First-principles data

BEEF-vdW predicts that the neutral point defect V_Ir (next to 4 Fe, 6 Ir and 2 Rh) in RhIr2Fe [Pmm2] (32-atom cell, from the pure elements) (remark: not the ground state; doubtful: it includes the strain energy of another functional's geometry) has a ΔE_f of 1.6 eV.
PET-OMat-S (machine-learned potential) predicts that the neutral point defect V_Se in La2AsSe [Pmmn] (32-atom cell, from the pure elements) has a ΔE_f of 4.6 eV.
DFT (r2SCAN) predicts that the neutral point defect V_Pb (site 4 of 6) in SnPb6SSe6 [Cm] (42-atom cell, from the pure elements) has a ΔE_f of 1.9 eV.
SG4 gives the neutral point defect Li_i in Ga6In2N7Sb [Pm] (32-atom cell, from the pure elements) (remark: doubtful: it includes the strain energy of another functional's geometry) a ΔE_f of -0.5 eV.